DFT results

compound, system, method, remark, segregation energy relative to a substitutional site in bulk CuAl₂ (negative = favorable segregation) [eV]
Ag substituting for Al at the (211) twin boundary in θ-CuAl2, "substituting for Al 0.7 Å from the boundary plane, one solute atom per 0.74 nm²", DFT-r2SCAN, not checked against measurements, -0.38
Ru substituting for Al at the coincidence interface of Al-terminated θ-CuAl2(001) with Ta-terminated WC-type TaN(0001), "substituting for Al 3.6 Å from the interface plane, one solute atom per 1.08 nm², matched at 3:15 surface cells, rotated by 15°, TaN strained by 0.1% and -3.7%", DFT-r2SCAN, "not checked against measurements; an idealized interface, with no sites tried inside the TaN", -0.97